First-principles data

Task: estimate the HSE06 result for the Ni(Rh) defect in La1 Rh1 Sb2 (C2/m, No. 12) (1 out of 8).
Answer: substitution energy 0.22 eV

Task: estimate the r2SCAN result for the Cl(S) defect in ordered CdS0.25Se0.75 (Pmm2, No. 25) (1 out of 4) (remark: doubtful).
Answer: substitution energy 0.52 eV

Task: estimate the PBEsol result for the Hf(Zr) defect (site 1 of 3) in N6 Ti1 Zr5 (C2/m, No. 12) (1 out of 15).
Answer: substitution energy 0.06 eV

Task: estimate the HSE06 result for the Ru(Rh) defect in Rh3 Ti1 (P63/mmc, No. 194) (1 out of 18) (remark: doubtful: it includes the strain energy of another functional's geometry).
Answer: substitution energy 0.57 eV

Q: What does r²SCAN+SOC give for Pb substituting for Ga (site 2 of 3) in La2IrPt3Ga4 (C222) (1 in 12)?
A: The substitution energy is 1.25 eV.

Task: estimate the r2SCAN result for the Ga(Mg) defect (site 1 of 2) in ordered Mg0.5Cd0.5Te (R3m, No. 160) (1 out of 8).
Answer: substitution energy 2.24 eV

Task: estimate the TM result for Bi substituting for Si in Ir3Si (I4/mcm) (1 in 8) (remark: doubtful: it includes the strain energy of another functional's geometry).
Answer: substitution energy 4.15 eV

Q: What does PBEsol give for the Ti(Mn) defect in Co1 Mn1 Ni2 (P4/mmm, No. 123) (1 out of 8)?
A: The substitution energy is -1.45 eV.

Q: What does HSE06 give for the Sc(Y) defect in yttrium vanadate (I41/amd, No. 141) (1 out of 6)?
A: The substitution energy is 1.17 eV.

Task: estimate the r2SCAN result for the P(N) defect (next to 2 Mg and 4 Zr) in Mg1 N4 Zr3 (I4/mmm, No. 139) (1 out of 20).
Answer: substitution energy 3.20 eV

Q: What does HSE06 give for the S(As) defect (site 3 of 4) in Al2 As7 Ga6 Sb1 (Pmm2, No. 25) (1 out of 14) (remark: doubtful: it includes the strain energy of another functional's geometry)?
A: The substitution energy is 0.80 eV.

Q: What does r²SCAN+D3(BJ) give for the Cd(Te) defect in h-gallium monotelluride (1 out of 16)?
A: The substitution energy is 2.54 eV.

Q: What does PBEsol give for the Mo(Zn) defect in trirutile zinc tantalate (1 out of 4)?
A: The substitution energy is 1.43 eV.

Q: What does HSE06 give for the In(Si) defect (site 2 of 3) in ordered Sn0.1875Si0.3125Ge0.5 (I-4, No. 82) (1 out of 10) (remark: doubtful: it includes the strain energy of another functional's geometry)?
A: The substitution energy is 0.67 eV.

Q: What does PET-OMAD-S (machine-learned potential) give for the Zn(Al) defect (site 1 of 5) in Al5 Ru8 Ti3 (I4mm, No. 107) (1 out of 10)?
A: The substitution energy is 1.69 eV.

Q: What does r2SCAN give for the Co(B) defect in cubic boron monoarsenide (F-43m, No. 216) (1 out of 27)?
A: The substitution energy is 1.94 eV.

Q: What does optB86b-vdW give for the Sn(Al) defect (next to 4 P) in ordered AlP0.75As0.25 (P-4m2, No. 115) (1 out of 16) (remark: doubtful: it includes the strain energy of another functional's geometry)?
A: The substitution energy is 2.03 eV.

Q: What does MACE-MPA-0 (machine-learned potential) give for the Sn(Tl) defect in K1 Te2 Tl1 (I4/mcm, No. 140) (1 out of 8)?
A: The substitution energy is -0.39 eV.

Q: What does PBEsol give for Al substituting for Zn (site 1 of 3) in MgLa2Zn4Si3 (C222) (1 in 12)?
A: The substitution energy is 0.23 eV.

Task: estimate the PBEsol result for W substituting for V in V (Im-3m) (1 in 32).
Answer: substitution energy -0.17 eV

Task: estimate the HSE06 result for S substituting for P in CoPSe (P21/c) (1 in 8) (remark: doubtful: it includes the strain energy of another functional's geometry).
Answer: substitution energy 1.10 eV

Q: What does PET-OMat-S (machine-learned potential) give for the Ge(P) defect in Ag2 H1 P1 S4 (P1, No. 1) (1 out of 4)?
A: The substitution energy is 0.22 eV.

Task: estimate the PET-OMat-S (machine-learned potential) result for Mo substituting for Ta in HfTaSe (P4/nmm) (1 in 8) (remark: doubtful: it includes the strain energy of another functional's geometry).
Answer: substitution energy 0.02 eV

Q: What does r²SCAN+SOC give for the As(Ge) defect (next to 3 Hf and 6 Ru) in Ge1 Hf1 Ru1 (Cc, No. 9) (1 out of 12) (remark: doubtful: it includes the strain energy of another functional's geometry)?
A: The substitution energy is -0.12 eV.

Q: What does HSE06 give for the Br(Se) defect in Cd5 Mg1 Se1 Te5 (Pm, No. 6) (1 out of 4) (remark: doubtful: it includes the strain energy of another functional's geometry)?
A: The substitution energy is 1.04 eV.

Q: What does r²SCAN+rVV10 give for the Sb(Te) defect (4-fold site) in Ca2 Cl2 Ni1 O10 Te4 (P-1, No. 2) (1 out of 8) (remark: doubtful: the cell isn't fully relaxed)?
A: The substitution energy is 0.11 eV.

Q: What does HSE06 give for Hg substituting for Al in Ta2AlC MAX phase (P63/mmc) (1 in 8)?
A: The substitution energy is 1.10 eV.

Q: What does r²SCAN+D3(BJ) give for the As(S) defect (3-fold site) in S2 Sb2 Se1 (C2/m, No. 12) (1 out of 12)?
A: The substitution energy is 1.37 eV.

Task: estimate the HSE06 result for Fe substituting for Mg in MgC2 (P42/mnm) (1 in 16) (remark: doubtful: it includes the strain energy of another functional's geometry).
Answer: substitution energy 2.27 eV

Q: What does HSE06 give for the Hf(Zr) defect in zirconium(IV) molybdate (C2/m, No. 12) (1 out of 4) (remark: doubtful: it includes the strain energy of another functional's geometry)?
A: The substitution energy is -0.92 eV.

Q: What does r2SCAN give for the Al(Ge) defect (site 2 of 2) in Ge2 O6 Ti1 Zr1 (R3m, No. 160) (1 out of 6)?
A: The substitution energy is -1.09 eV.

Q: What does r2SCAN give for the Re(Mo) defect (site 3 of 4) in Mo13 Nb3 (Pm-3m, No. 221) (1 out of 26)?
A: The substitution energy is -0.12 eV.